DFT results

Q: What does PET-OMat-S (machine-learned potential) give for ordered Hg0.5Zn0.5S0.875Se0.125 (space group P3m1)?
A: The enthalpy of formation is -0.43 eV atom⁻¹.